Simulation summary

HfZrInN (P2/c), 2 + 2 superlattice by r2SCAN -> average distance from Hf to its 3 nearest neighbors 2.228 angstrom, average distance from Zr to its 3 nearest neighbors 2.288 angstrom